Calculated properties

We ran r2SCAN on Al2GaInN4 in No. 8 and found that its mixing enthalpy with respect to P3m1 AlGaN2 and P3m1 AlInN2 is 4.247 meV atom⁻¹. We ran SevenNet-l3i5+D3(BJ) (machine-learned potential) on Al4In3GaN8 in Cm and found that its mixing enthalpy with respect to P3m1 AlGaN2 and P3m1 AlInN2 is 8.115 meV atom⁻¹.